Ti3C2N (space group P-3m1, No. 164) by DFT (r2SCAN) -> density of states within about 0.2 eV of the Fermi level 0.219 states/eV per atom, Drude plasma energy (mean over directions) 5.093 eV, Drude plasma energy (in the basal plane) 5.482 eV, Drude plasma energy (along c) 4.207 eV, resistivity times mean free path, ρλ (mean over directions) 13.11 10⁻¹⁶ Ω m², resistivity times mean free path, ρλ (in the basal plane) 11.31 10⁻¹⁶ Ω m²
TaSnSe2 (space group P-6m2) by DFT (LDA) -> density of states within about 0.2 eV of the Fermi level 0.355 states/eV per atom, mean Fermi velocity 5.237 10⁵ m/s
B2 RhGa (space group Pm-3m) by hybrid DFT (HSE06) -> density of states within about 0.2 eV of the Fermi level 0.231 states/eV per atom, mean Fermi velocity 6.826 10⁵ m/s
Hf2MnFeRu4 (space group I4/mmm), on the lattice of Ta2MnFeRu4 by DFT (PBEsol) -> density of states within about 0.2 eV of the Fermi level 0.722 states/eV per atom, spin polarisation near the Fermi level 25.94 %, largest spin moment on one atom 3.187 μB
Zr2Se (space group P6_3/mmc, No. 194), under biaxial strain of +1% in the (11-20) plane by DFT (LDA) -> density of states within about 0.2 eV of the Fermi level 0.531 states/eV per atom, energy relative to the unstrained cell 2.885 meV/atom, mean in-plane stress, positive in tension 2.180 GPa
MoPd2 (space group Immm) by hybrid DFT (HSE06) -> density of states within about 0.2 eV of the Fermi level 0.486 states/eV per atom, mean Fermi velocity 6.059 10⁵ m/s
AlW2C (space group P6_3/mmc, No. 194), under biaxial strain of -1.5% in the (10-10) plane by optB88-vdW -> density of states within about 0.2 eV of the Fermi level 0.620 states/eV per atom, energy relative to the unstrained cell 6.795 meV/atom, mean in-plane stress, positive in tension -5.867 GPa
InRhZrMg (space group F-43m, No. 216) by DFT (LDA) -> density of states within about 0.2 eV of the Fermi level 0.515 states/eV per atom, mean Fermi velocity 3.668 10⁵ m/s, shear modulus (Hill average) 30.97 GPa, Young's modulus (Hill average) 85.92 GPa, elastic constant C11 145.5 GPa, elastic constant C12 117.7 GPa
Co4RhHf (space group F-43m, No. 216) by hybrid DFT (HSE06) -> density of states within about 0.2 eV of the Fermi level 0.569 states/eV per atom, spin polarisation near the Fermi level -35.66 %, largest spin moment on one atom 2.046 μB
TaMo5 (space group Cmmm), -1% biaxial strain in the (001) plane by DFT (LDA) -> density of states within about 0.2 eV of the Fermi level 0.511 states/eV per atom
HfAg2In (space group F-43m) by SCAN -> density of states within about 0.2 eV of the Fermi level 0.461 states/eV per atom, mean Fermi velocity 5.189 10⁵ m/s
La2YTi (space group Pmmm), on the lattice of La2YSc by MS0 (remark: doubtful: it relaxed to a cell whose proportions differ from the given one's by over 8%) -> density of states within about 0.2 eV of the Fermi level 1.402 states/eV per atom, mean Fermi velocity 2.505 10⁵ m/s
ZrHf2Mo (space group P4/mmm) by hybrid DFT (HSE06) -> density of states within about 0.2 eV of the Fermi level 1.230 states/eV per atom, mean Fermi velocity 3.563 10⁵ m/s
InGa3VSb5 (space group R3m) by DFT (PBEsol) -> density of states within about 0.2 eV of the Fermi level 0.378 states/eV per atom, spin polarisation near the Fermi level 83.87 %, largest spin moment on one atom 2.069 μB
InLuOS (space group Cmme, No. 67) by WC -> density of states within about 0.2 eV of the Fermi level 0.281 states/eV per atom
SnZn2Cd3 (space group P4/mmm, No. 123) by vdW-DF-cx (remark: doubtful) -> density of states within about 0.2 eV of the Fermi level 0.373 states/eV per atom